Simulation summary

[r²SCAN+rVV10] zinc blende InAs (space group F4̄3m, No. 216): crystal density = 5.60 g/cm^3, energy of cohesion = 3.21 eV atom⁻¹ [experiment: density 5.67 g/cm³ (zincblende, 300 K), cohesive energy 3.15 eV per atom (zincblende)]
[r²SCAN+U] LiNiP3O9 (space group R3): crystal density = 2.53 g/cm^3, energy relative to competing phases = 51 meV/atom
[r²SCAN] CdAsP (space group I2₁2₁2₁, No. 24): crystal density = 5.06 g/cm^3, energy relative to competing phases = 30 meV/atom, energy of cohesion = 2.59 eV atom⁻¹
[optB86b-vdW] GeSb₄Se₄ (space group P3̄m1, No. 164): crystal density = 5.98 g/cm^3, energy relative to competing phases = 10 meV/atom, D(E_F) = 0.02 per eV per atom
[r²SCAN] MgCoGa (space group P4₁22, No. 91): crystal density = 5.80 g/cm^3, energy relative to competing phases = 28 meV/atom, energy of cohesion = 3.27 eV atom⁻¹, D(E_F) = 0.39 per eV per atom
[r²SCAN] Sc4TiNi5 (space group P4/mmm): crystal density = 5.71 g/cm^3, energy relative to competing phases = 21 meV/atom, energy of cohesion = 4.85 eV atom⁻¹, D(E_F) = 0.78 per eV per atom
[r²SCAN] rock-salt BaS (space group Fm-3m): crystal density = 4.24 g/cm^3, energy relative to competing phases = -330 meV/atom, energy of cohesion = 4.92 eV atom⁻¹ [experiment: density 4.25 g/cm³ (given as specific gravity), cohesive energy 4.7 eV per atom (from formation heats)]
[r²SCAN] Si₂BP (space group Pmm2, No. 25): crystal density = 2.61 g/cm^3, energy relative to competing phases = 187 meV/atom, energy of cohesion = 4.78 eV atom⁻¹
[r²SCAN+rVV10] vacancy-ordered double perovskite Cs2TeBr6 (space group Fm-3m): crystal density = 4.52 g/cm^3, energy relative to competing phases = -115 meV/atom, energy of cohesion = 2.69 eV atom⁻¹
[r²SCAN+U] CaFe3Ti4O12 (space group Im-3): crystal density = 4.69 g/cm^3, energy relative to competing phases = 29 meV/atom
[vdW-DF-cx] Hf₂Te₃ (space group R3̄, No. 148): crystal density = 9.14 g/cm^3, energy relative to competing phases = 10 meV/atom, D(E_F) = 0.41 per eV per atom
[r²SCAN] PrFeCo₄ (space group P6̄m2, No. 187): crystal density = 8.15 g/cm^3, energy relative to competing phases = 75 meV/atom, D(E_F) = 0.67 per eV per atom
[r²SCAN] antiperovskite MgCo₃C: crystal density = 6.62 g/cm^3, energy relative to competing phases = 53 meV/atom, energy of cohesion = 4.65 eV atom⁻¹, D(E_F) = 0.38 per eV per atom
[r²SCAN+rVV10] SrPd₃O₄ (space group Pm3̄n, No. 223): crystal density = 7.91 g/cm^3, energy relative to competing phases = -98 meV/atom, energy of cohesion = 4.68 eV atom⁻¹, D(E_F) = 0.13 per eV per atom
[r²SCAN] Ti₂Nb₃B₆ (space group Cmmm, No. 65): crystal density = 6.34 g/cm^3, energy relative to competing phases = 18 meV/atom, energy of cohesion = 6.88 eV atom⁻¹, D(E_F) = 0.20 per eV per atom
[r²SCAN+rVV10] LaGaO3 (space group Pcca): crystal density = 6.07 g/cm^3, energy of cohesion = 6.08 eV atom⁻¹ [experiment: LaGaO3 (perovskite, Pnma): density 7.208 g/cm³ (from unit-cell volume)]
[r²SCAN+rVV10] Bi14O20(SO4) (space group Cm): crystal density = 8.68 g/cm^3, energy relative to competing phases = -3 meV/atom, energy of cohesion = 4.14 eV atom⁻¹
[r²SCAN+rVV10] K₂Cu(CO₃)₂ (space group Fdd2, No. 43): crystal density = 2.92 g/cm^3, energy relative to competing phases = -21 meV/atom, energy of cohesion = 5.14 eV atom⁻¹ [experiment: density 2.79 g/cm³ (single crystal)]
[r²SCAN+rVV10] zinc blende InP: crystal density = 4.75 g/cm^3, energy relative to competing phases = -251 meV/atom, energy of cohesion = 3.45 eV atom⁻¹ [experiment: density 4.78 g/cm³ (single crystal, 298 K), cohesive energy 3.48 eV per atom]
[r²SCAN+rVV10] CdGaSbS (space group Pmn2₁, No. 31): crystal density = 5.24 g/cm^3, energy relative to competing phases = 17 meV/atom, energy of cohesion = 3.04 eV atom⁻¹
[r²SCAN] MgAl2GeN4 (space group Pmn21): crystal density = 3.89 g/cm^3, energy relative to competing phases = 5 meV/atom, energy of cohesion = 5.17 eV atom⁻¹
[r²SCAN] Na₂PdH₄ (space group I4/mmm, No. 139): crystal density = 2.87 g/cm^3, energy relative to competing phases = -20 meV/atom, energy of cohesion = 2.54 eV atom⁻¹
[r²SCAN] V₂CP MAX phase: crystal density = 5.46 g/cm^3, energy relative to competing phases = -21 meV/atom, energy of cohesion = 5.87 eV atom⁻¹, D(E_F) = 0.41 per eV per atom [experiment: density 5.38 g/cm³]
[r²SCAN+rVV10] LaIn₂Bi₂ (space group Cmcm, No. 63): crystal density = 8.81 g/cm^3, energy relative to competing phases = 25 meV/atom, energy of cohesion = 3.42 eV atom⁻¹, D(E_F) = 0.40 per eV per atom